Calculations on the vacancy-H pair (v_O–H_i) in sapphire (alumina) (charge state +1) with r²SCAN (remark: such values missed their lab check, which had only other elements; the H fills the vacancy) yield an initial-state Al 2p core-level binding-energy shift relative to the perfect crystal, averaged over 2 atoms 1.9 Å from the defect center of 0.65 eV and an initial-state Al 2p core-level binding-energy shift relative to the perfect crystal, averaged over 2 atoms 2.1 Å from the defect center of 0.62 eV.